Simulation summary

PtSnMoS6 (space group P3m1, no. 156); MS-PBEl; DOS near EF (about ±0.2 eV) 0.171 states/eV per atom
TaMoCo5Ni (space group P4/mmm); r²SCAN+SOC; DOS near EF (about ±0.2 eV) 0.371 states/eV per atom; highest spin moment of any atom 0.579 μB; maximum absolute m_orb over all atomic sites 0.019 μB
VMo2NbO8 (space group P2/m, no. 10), (100) in-plane biaxial strain of +1%, no out-of-plane cell relaxation; DFT-r2SCAN; mean nearest-neighbour distance 1.973 Å; minimum first-shell coordination distance d_min of O 1.931 Å; first-shell O bond distance (max.) 2.053 Å
ZrTi2Pt3Si3 (space group P3m1, no. 156), biaxial ε∥ = -1%, (0001) plane; DFT-HSE06; lattice constant a 4.146 Å; c lattice constant 10.37 Å; density 9.211 g cm⁻³; mean nearest-neighbour distance 2.527 Å; minimum first-shell coordination distance d_min of Ti 2.501 Å; first-shell Ti bond distance (max.) 2.544 Å